* isolated neutral In–Ta diatomic system, lowest state found, E_int/Vnn, with Vnn the nuclear repulsion energy: scalar-relativistic r2SCAN (remark: not checked against measurements; lacks spin-orbit coupling, which matters here) screening function at an interatomic distance of 1.8 Å 0.000321, screening function at an interatomic distance of 2 Å 0.000127, screening function at an interatomic distance of 2.2 Å 8.62e-06, screening function at an interatomic distance of 2.4 Å -5.39e-05, screening function at an interatomic distance of 2.6 Å -8.74e-05
* an isolated pair of neutral O and Au atoms, lowest electronic state found, the interaction energy over the bare nuclei's repulsion: scalar-relativistic r2SCAN (remark: not checked against measurements) screening function at an interatomic distance of 0.2 Å 0.217, screening function at an interatomic distance of 0.25 Å 0.168, screening function at an interatomic distance of 0.3 Å 0.130, screening function at an interatomic distance of 0.35 Å 0.102, screening function at an interatomic distance of 0.4 Å 0.0808, screening function at an interatomic distance of 0.45 Å 0.0652
* an isolated pair of neutral P and K atoms, lowest electronic state found, the interaction energy over the bare nuclei's repulsion: scalar-relativistic r2SCAN (remark: not checked against measurements) screening function at an interatomic distance of 0.15 Å 0.370, screening function at an interatomic distance of 0.2 Å 0.283, screening function at an interatomic distance of 0.25 Å 0.224, screening function at an interatomic distance of 0.3 Å 0.185, screening function at an interatomic distance of 0.35 Å 0.153, screening function at an interatomic distance of 0.4 Å 0.124
* isolated neutral Cr–Pt diatomic system, lowest state found, E_int/Vnn, with Vnn the nuclear repulsion energy: scalar-relativistic r2SCAN (remark: not checked against measurements; lacks spin-orbit coupling, which matters here) screening function at an interatomic distance of 1.6 Å 0.000286, screening function at an interatomic distance of 1.8 Å -3.27e-05, screening function at an interatomic distance of 2 Å -0.000173
* isolated neutral Ne–Cu diatomic system, lowest state found, E_int/Vnn, with Vnn the nuclear repulsion energy: scalar-relativistic r2SCAN (remark: not checked against measurements) screening function at an interatomic distance of 0.15 Å 0.353, screening function at an interatomic distance of 0.2 Å 0.268, screening function at an interatomic distance of 0.25 Å 0.211, screening function at an interatomic distance of 0.3 Å 0.170, screening function at an interatomic distance of 0.35 Å 0.133, screening function at an interatomic distance of 0.4 Å 0.105
* an isolated pair of neutral Ni and Sr atoms, lowest electronic state found, the interaction energy over the bare nuclei's repulsion: scalar-relativistic r2SCAN (remark: not checked against measurements) screening function at an interatomic distance of 0.6 Å 0.0375, screening function at an interatomic distance of 0.7 Å 0.0246, screening function at an interatomic distance of 0.8 Å 0.0157, screening function at an interatomic distance of 0.9 Å 0.0102, screening function at an interatomic distance of 1 Å 0.00678, screening function at an interatomic distance of 1.1 Å 0.00454
* isolated neutral S–Kr diatomic system, lowest state found, E_int/Vnn, with Vnn the nuclear repulsion energy: scalar-relativistic r2SCAN (remark: not checked against measurements) screening function at an interatomic distance of 0.2 Å 0.258, screening function at an interatomic distance of 0.25 Å 0.198, screening function at an interatomic distance of 0.3 Å 0.155, screening function at an interatomic distance of 0.35 Å 0.124, screening function at an interatomic distance of 0.4 Å 0.102, screening function at an interatomic distance of 0.45 Å 0.0849
* isolated neutral Si–Pd diatomic system, lowest state found, E_int/Vnn, with Vnn the nuclear repulsion energy: scalar-relativistic r2SCAN (remark: not checked against measurements) screening function at an interatomic distance of 0.5 Å 0.0648, screening function at an interatomic distance of 0.6 Å 0.0444, screening function at an interatomic distance of 0.7 Å 0.0315, screening function at an interatomic distance of 0.8 Å 0.0225, screening function at an interatomic distance of 0.9 Å 0.0157, screening function at an interatomic distance of 1 Å 0.0105
* isolated neutral N–As diatomic system, lowest state found, E_int/Vnn, with Vnn the nuclear repulsion energy: scalar-relativistic r2SCAN (remark: not checked against measurements) screening function at an interatomic distance of 0.4 Å 0.111, screening function at an interatomic distance of 0.45 Å 0.0886, screening function at an interatomic distance of 0.5 Å 0.0717, screening function at an interatomic distance of 0.6 Å 0.0485, screening function at an interatomic distance of 0.7 Å 0.0341, screening function at an interatomic distance of 0.8 Å 0.0239
* an isolated pair of neutral Na and Ca atoms, lowest electronic state found, the interaction energy over the bare nuclei's repulsion: scalar-relativistic r2SCAN (remark: not checked against measurements) screening function at an interatomic distance of 2.6 Å 0.000499, screening function at an interatomic distance of 2.8 Å 0.000162, screening function at an interatomic distance of 3 Å -8.73e-05, screening function at an interatomic distance of 3.25 Å -0.000290
* isolated neutral Pd–In diatomic system, lowest state found, E_int/Vnn, with Vnn the nuclear repulsion energy: scalar-relativistic r2SCAN (remark: not checked against measurements) screening function at an interatomic distance of 1.4 Å 0.00188, screening function at an interatomic distance of 1.5 Å 0.00124, screening function at an interatomic distance of 1.6 Å 0.000792, screening function at an interatomic distance of 1.8 Å 0.000247, screening function at an interatomic distance of 2 Å -1.88e-05, screening function at an interatomic distance of 2.2 Å -0.000141
* isolated neutral Sb–Os diatomic system, lowest state found, E_int/Vnn, with Vnn the nuclear repulsion energy: scalar-relativistic r2SCAN (remark: not checked against measurements) screening function at an interatomic distance of 0.4 Å 0.0603, screening function at an interatomic distance of 0.45 Å 0.0471, screening function at an interatomic distance of 0.5 Å 0.0375, screening function at an interatomic distance of 0.6 Å 0.0248, screening function at an interatomic distance of 0.7 Å 0.0166, screening function at an interatomic distance of 0.8 Å 0.0112
* isolated neutral Zn–Nb diatomic system, lowest state found, E_int/Vnn, with Vnn the nuclear repulsion energy: scalar-relativistic r2SCAN (remark: not checked against measurements) screening function at an interatomic distance of 2.2 Å 2.71e-05, screening function at an interatomic distance of 2.4 Å -4.29e-05, screening function at an interatomic distance of 2.6 Å -8.03e-05
* an isolated pair of neutral Y and Tl atoms, lowest electronic state found, the interaction energy over the bare nuclei's repulsion: scalar-relativistic r2SCAN (remark: not checked against measurements; lacks spin-orbit coupling, which matters here) screening function at an interatomic distance of 1.8 Å 0.000487, screening function at an interatomic distance of 2 Å 0.000236, screening function at an interatomic distance of 2.2 Å 9.1e-05, screening function at an interatomic distance of 2.4 Å -2.72e-06, screening function at an interatomic distance of 2.6 Å -5.58e-05
* isolated neutral In–Ir diatomic system, lowest state found, E_int/Vnn, with Vnn the nuclear repulsion energy: scalar-relativistic r2SCAN (remark: not checked against measurements; lacks spin-orbit coupling, which matters here) screening function at an interatomic distance of 1.1 Å 0.00379, screening function at an interatomic distance of 1.2 Å 0.00267, screening function at an interatomic distance of 1.3 Å 0.00186, screening function at an interatomic distance of 1.4 Å 0.00128, screening function at an interatomic distance of 1.5 Å 0.000870, screening function at an interatomic distance of 1.6 Å 0.000578
* an isolated pair of neutral Zn and Cs atoms, lowest electronic state found, the interaction energy over the bare nuclei's repulsion: scalar-relativistic r2SCAN (remark: not checked against measurements) screening function at an interatomic distance of 1.3 Å 0.00285, screening function at an interatomic distance of 1.4 Å 0.00213, screening function at an interatomic distance of 1.5 Å 0.00160, screening function at an interatomic distance of 1.6 Å 0.00121, screening function at an interatomic distance of 1.8 Å 0.000715, screening function at an interatomic distance of 2 Å 0.000440
* isolated neutral Pd–I diatomic system, lowest state found, E_int/Vnn, with Vnn the nuclear repulsion energy: scalar-relativistic r2SCAN (remark: not checked against measurements) screening function at an interatomic distance of 0.8 Å 0.0154, screening function at an interatomic distance of 0.9 Å 0.0110, screening function at an interatomic distance of 1 Å 0.00783, screening function at an interatomic distance of 1.1 Å 0.00547, screening function at an interatomic distance of 1.2 Å 0.00378, screening function at an interatomic distance of 1.3 Å 0.00261
* an isolated pair of neutral K and Co atoms, lowest electronic state found, the interaction energy over the bare nuclei's repulsion: scalar-relativistic r2SCAN (remark: not checked against measurements; r2SCAN's free Co atom has a configuration that isn't the lowest in CCSD(T)) screening function at an interatomic distance of 0.8 Å 0.0178, screening function at an interatomic distance of 0.9 Å 0.0120, screening function at an interatomic distance of 1 Å 0.00832, screening function at an interatomic distance of 1.1 Å 0.00577, screening function at an interatomic distance of 1.2 Å 0.00394, screening function at an interatomic distance of 1.3 Å 0.00265
* isolated neutral Mg–Tc diatomic system, lowest state found, E_int/Vnn, with Vnn the nuclear repulsion energy: scalar-relativistic r2SCAN (remark: not checked against measurements; r2SCAN's free Tc atom has a configuration that isn't the lowest in CCSD(T)) screening function at an interatomic distance of 0.9 Å 0.0174, screening function at an interatomic distance of 1 Å 0.0127, screening function at an interatomic distance of 1.1 Å 0.00915, screening function at an interatomic distance of 1.2 Å 0.00648, screening function at an interatomic distance of 1.3 Å 0.00462, screening function at an interatomic distance of 1.4 Å 0.00332
* an isolated pair of neutral Be and Sb atoms, lowest electronic state found, the interaction energy over the bare nuclei's repulsion: scalar-relativistic r2SCAN (remark: not checked against measurements) screening function at an interatomic distance of 0.125 Å 0.397, screening function at an interatomic distance of 0.15 Å 0.347, screening function at an interatomic distance of 0.2 Å 0.274, screening function at an interatomic distance of 0.25 Å 0.217, screening function at an interatomic distance of 0.3 Å 0.172, screening function at an interatomic distance of 0.35 Å 0.138
* isolated neutral F–Mg diatomic system, lowest state found, E_int/Vnn, with Vnn the nuclear repulsion energy: scalar-relativistic r2SCAN (remark: not checked against measurements) screening function at an interatomic distance of 1.5 Å -0.00361
* isolated neutral Sr–Sn diatomic system, lowest state found, E_int/Vnn, with Vnn the nuclear repulsion energy: scalar-relativistic r2SCAN (remark: not checked against measurements) screening function at an interatomic distance of 0.7 Å 0.0246, screening function at an interatomic distance of 0.8 Å 0.0170, screening function at an interatomic distance of 0.9 Å 0.0118, screening function at an interatomic distance of 1 Å 0.00846, screening function at an interatomic distance of 1.1 Å 0.00621, screening function at an interatomic distance of 1.2 Å 0.00462
* isolated neutral Ca–Cu diatomic system, lowest state found, E_int/Vnn, with Vnn the nuclear repulsion energy: scalar-relativistic r2SCAN (remark: not checked against measurements) screening function at an interatomic distance of 1.8 Å 0.000205, screening function at an interatomic distance of 2 Å -0.000142, screening function at an interatomic distance of 2.2 Å -0.000364
* isolated neutral Br–Mo diatomic system, lowest state found, E_int/Vnn, with Vnn the nuclear repulsion energy: scalar-relativistic r2SCAN (remark: not checked against measurements) screening function at an interatomic distance of 0.3 Å 0.131, screening function at an interatomic distance of 0.35 Å 0.102, screening function at an interatomic distance of 0.4 Å 0.0810, screening function at an interatomic distance of 0.45 Å 0.0664, screening function at an interatomic distance of 0.5 Å 0.0530, screening function at an interatomic distance of 0.6 Å 0.0341